| crystal | space group | system | theory | result |
|---|---|---|---|---|
| In₃IrSr₃ | #12 | 193Ir Mössbauer spectrum | r2SCAN | Ir isomer shift δ (vs. Ir metal) 0.59 mm/s |
| GaInIr | #62 | 193Ir Mössbauer spectrum | r2SCAN | Ir isomer shift δ (vs. Ir metal) -0.15 mm/s |
| IrMn₂S₆ | #2 | 193Ir Mössbauer spectrum | r2SCAN+rVV10 | Ir isomer shift δ (vs. Ir metal) -0.47 mm/s |
| IrLa₃Sr | #74 | 193Ir Mössbauer spectrum | r2SCAN | Ir isomer shift δ (vs. Ir metal) 3.62 mm/s |
| AsIrSr | #109 | 193Ir Mössbauer spectrum | r2SCAN | Ir isomer shift δ (vs. Ir metal) 0.36 mm/s |
| Ir₂SnZr₂ | #127 | 193Ir Mössbauer spectrum | r2SCAN | Ir isomer shift δ (vs. Ir metal) 1.32 mm/s |
| BGdIrN | #129 | 193Ir Mössbauer spectrum | r2SCAN | Ir isomer shift δ (vs. Ir metal) 0.78 mm/s |
| AlCoCrIr | #216 | 193Ir Mössbauer spectrum | r2SCAN | Ir isomer shift δ (vs. Ir metal) 1.09 mm/s; Ir Mössbauer ΔE_Q 0.00 mm/s |
| CmIrO4 | P21/c | 193Ir Mössbauer spectrum | r2SCAN | Ir isomer shift δ (vs. Ir metal) -0.45 mm/s |
| Ir₂MoTa | #139 | 193Ir Mössbauer spectrum | r2SCAN | Ir isomer shift δ (vs. Ir metal) 0.95 mm/s |
| AcIrNa₂O₆ | #14 | 193Ir Mössbauer spectrum | r2SCAN | Ir isomer shift δ (vs. Ir metal) 1.62 mm/s |
| GeIrNb | #62 | 193Ir Mössbauer spectrum | r2SCAN | Ir isomer shift δ (vs. Ir metal) -0.41 mm/s |